Computed values

1. c-BN, magnesium–magnesium defect pair (MgB–MgB), charge -1, spin 1/2, about C2v symmetry, nucleus: N with 4 B at 1.55 to 1.57 Å, 5.15 Å from the atom with the most spin, mean of 2 alike: r²SCAN on HSE06 geometries (remark: in a test radical the isotropic part was over 25% off the all-electron value) isotropic ¹⁴N hyperfine coupling a 2.14 MHz, axial ¹⁴N hyperfine coupling b (A∥ = a + 2b) 1.10 MHz
2. wurtzite AlN (P63mc, #186), beryllium–beryllium defect pair (BeAl–BeAl), charge -1, spin 1/2, about Cs symmetry, nucleus: N with 4 Al at 1.88 to 1.91 Å, 2.89 Å from the atom with the most spin, mean of 2 alike: DD-PBE0 on HSE06 geometries isotropic ¹⁴N hyperfine coupling a 3.39 MHz, axial ¹⁴N hyperfine coupling b (A∥ = a + 2b) 1.84 MHz, quadrupole coupling eQVzz/h of ¹⁴N 0.11 MHz, net spin on the atom (in its Voronoi cell) 0.031 electrons
3. alpha-GaN, nitrogen–germanium defect pair (N_i–Ge_Ga), charge +1, spin 1/2, about C1 symmetry, nucleus: N with 1 N at 1.33 Å and 2 Ga at 1.89 to 1.90 Å, part of the defect and with the most spin: HSE06 hybrid DFT isotropic ¹⁴N hyperfine coupling a 21.3 MHz, axial ¹⁴N hyperfine coupling b (A∥ = a + 2b) 28.2 MHz, quadrupole coupling eQVzz/h of ¹⁴N -4.04 MHz, field-gradient asymmetry η 0.21, net spin on the atom (in its Voronoi cell) 0.523 electrons, net s spin on the atom (in its PAW sphere) 0.014 electrons
4. sinoite (N2OSi2), phosphorus–aluminum defect pair (PSi–AlSi), charge -1, spin 1/2, about C1 symmetry, nucleus: N with 2 Si at 1.69 to 1.70 Å and 1 P at 1.89 Å, 1.89 Å from the atom with the most spin: HSE06 hybrid DFT (remark: this charge is never the stable one) isotropic ¹⁴N hyperfine coupling a 95.2 MHz, axial ¹⁴N hyperfine coupling b (A∥ = a + 2b) 10.2 MHz, quadrupole coupling eQVzz/h of ¹⁴N -2.46 MHz, field-gradient asymmetry η 0.58, net spin on the atom (in its Voronoi cell) 0.224 electrons, net s spin on the atom (in its PAW sphere) 0.032 electrons